Computed values

Task: estimate the MS2 result for YLuSi2O7 (C2).
Answer: hole effective mass (harmonic mean over directions) 2.507 m₀

Task: estimate the rVV10 result for PdPtSe4O10 (P-1) (remark: doubtful).
Answer: hole effective mass (harmonic mean over directions) 1.579 m₀

Task: estimate the PBEsol result for ScInGaN3 (P3m1, #156).
Answer: hole effective mass (harmonic mean over directions) 0.649 m₀, shear modulus (VRH average) 104.7 GPa, modulus of elasticity (Hill average) 268.1 GPa, elastic constant C11 374.3 GPa and elastic constant C12 140.4 GPa

Q: What does PBEsol give for LaYSc2O6 (Pmn21, #31) (remark: doubtful)?
A: The hole effective mass (harmonic mean over directions) is 1.015 m₀.

Q: What does LDA give for a two-dimensional (2D) nanosheet of gamma-InSe (R3m, #160) (1-layer slab)?
A: The hole effective mass (harmonic mean over directions) is 3.676 m₀.

Q: What does PBE give for YSc2Al2N5 (Immm, #71)?
A: The hole effective mass (harmonic mean over directions) is 0.408 m₀.

Task: estimate the r2SCAN+rVV10 result for GeSb2SeTe3 (R3m).
Answer: hole effective mass (harmonic mean over directions) 0.632 m₀

Q: What does PBEsol give for Hf2GeSiO8 (I-4, #82) (remark: doubtful)?
A: The hole effective mass (harmonic mean over directions) is 1.415 m₀.

Q: What does r2SCAN+rVV10 give for GaS (P-6m2, #187)?
A: The hole effective mass (harmonic mean over directions) is 0.415 m₀.

Task: estimate the optB88-vdW result for a two-dimensional (2D) nanosheet of ordered In0.5Ga0.5Se (P63mc, #186) (3-layer) (remark: doubtful).
Answer: hole effective mass (harmonic mean over directions) 1.595 m₀

Q: What does r²SCAN give for In6AlGaP8 (Pm, #6)?
A: The hole effective mass (harmonic mean over directions) is 0.211 m₀.

Task: estimate the GLLB-SC result for Ge2SnN4 (Cc, #9) (remark: doubtful).
Answer: hole effective mass (harmonic mean over directions) 1.649 m₀

Task: estimate the rSCAN result for a sheet of ZrSn2Se3S3.
Answer: hole effective mass (harmonic mean over directions) 0.340 m₀

Task: estimate the PBE+D3(BJ) result for a two-dimensional (2D) nanosheet of InGaSeTe (P3m1, #156) (2-layer).
Answer: hole effective mass (harmonic mean over directions) 1.783 m₀

Task: estimate the r²SCAN result for TaNbV2O10 (Pm, #6) (remark: doubtful).
Answer: hole effective mass (harmonic mean over directions) 3.575 m₀

Q: What does PBEsol give for GaAlO3 (R32)?
A: The hole effective mass (harmonic mean over directions) is 1.524 m₀.

Q: What does GLLB-SC give for WMoSeTe3 (Pm, #6) (remark: doubtful)?
A: The hole effective mass (harmonic mean over directions) is 2.090 m₀.

Q: What does PBEsol give for Mg3Zn3Al4N8 (C2, #5) (remark: doubtful)?
A: The hole effective mass (harmonic mean over directions) is 1.153 m₀.

Q: What does WC give for ScAl2GaO6 (R3, #146)?
A: The hole effective mass (harmonic mean over directions) is 1.661 m₀.

Q: What does PBE+D3(BJ) give for a two-dimensional (2D) nanosheet of ordered SnS1.5Se0.5 (Cm, #8) (2-layer)?
A: The hole effective mass (harmonic mean over directions) is 0.435 m₀.

Task: estimate the RPBE result for CaMgWMoO8 (I-4, #82) (remark: doubtful).
Answer: hole effective mass (harmonic mean over directions) 2.106 m₀

Task: estimate the PBEsol result for Cd3HgMgSe5 (Cm, #8).
Answer: hole effective mass (harmonic mean over directions) 0.142 m₀

Q: What does optB88-vdW give for In2Ga2AlP5 (Imm2, #44)?
A: The hole effective mass (harmonic mean over directions) is 0.216 m₀.

Task: estimate the PBE+D3(BJ) result for a sheet of SnHgSe2 (Cm) (1 layer).
Answer: hole effective mass (harmonic mean over directions) 0.848 m₀

Q: What does rev-vdW-DF2 give for a sheet of InGaS2 (R3m) (3 layers)?
A: The hole effective mass (harmonic mean over directions) is 3.171 m₀.

Task: estimate the PBEsol result for K2AlBZrO6 (R3m, #160) (remark: doubtful).
Answer: hole effective mass (harmonic mean over directions) 1.785 m₀

Task: estimate the r²SCAN result for ordered Sn0.25Si0.75O2 (C2, #5) (remark: doubtful).
Answer: hole effective mass (harmonic mean over directions) 4.031 m₀

Q: What does PBE+D3(BJ) give for W2Mo2S7Se (Pm, #6)?
A: The hole effective mass (harmonic mean over directions) is 0.700 m₀, the shear modulus (VRH average) is 45.73 GPa, the modulus of elasticity (Hill average) is 110.3 GPa and the Poisson's ratio from the Hill-averaged bulk and shear moduli is 0.206.

Task: estimate the LDA result for Sb2Se3 (Pnma, #62).
Answer: hole effective mass (harmonic mean over directions) 0.353 m₀

Task: estimate the PBE result for ZnInAlO4 (Imma).
Answer: hole effective mass (harmonic mean over directions) 1.575 m₀

Q: What does PBE give for Cs2ZnCdCl3Br3 (P3m1, #156) (remark: doubtful)?
A: The hole effective mass (harmonic mean over directions) is 1.059 m₀.

Q: What does PBEsol give for ordered Sn0.5Ge0.5S2 (I-4, #82)?
A: The hole effective mass (harmonic mean over directions) is 0.549 m₀.